Calculated properties

When NF₃ (nitrogen trifluoride) (P-1) is calculated with r2SCAN+rVV10, the volume per atom is 13 Å3/atom.

We ran r2SCAN on MgTa3N4 (P63/mmc) and found that its volume per atom is 10 Å3/atom.

We ran r2SCAN+rVV10 on TaAu2 (P6/mmm) and found that its volume per atom is 17 Å3/atom.

When Sn₂InTeSe₂ (Imm2) is calculated with r2SCAN, the volume per atom is 29 Å3/atom.

When Bi₂Ti₂O₇ (bismuth pyrotitanate) (P2₁) is calculated with r2SCAN, the volume per atom is 13 Å3/atom.

We ran r2SCAN on yttrium scandium oxide (Y₃ScO₆) (R-3) and found that its volume per atom is 14 Å3/atom.

When gold tantalum oxide (AuTaO₄) (C2/c) is calculated with r2SCAN+rVV10, the volume per atom is 13 Å3/atom.

When lithium copper oxide (Li₅CuO₃) (Imm2) is calculated with r2SCAN+U, the volume per atom is 9 Å3/atom.

When rubidium iron chromium oxide (Rb₄FeCrO₈) (P2₁/m) is calculated with r2SCAN+U, the volume per atom is 18 Å3/atom.

We ran HSE06+D3 on CuNO₃ (copper(I) nitrate) (Pnma) and found that its volume per atom is 12 Å3/atom.

We ran r2SCAN+rVV10 on barium antimonide (Ba₃Sb) (Cmcm) (spin polarisation off) and found that its volume per atom is 49 Å3/atom.

We ran r2SCAN on Sr2Zr7O16 (P-1) and found that its volume per atom is 13 Å3/atom.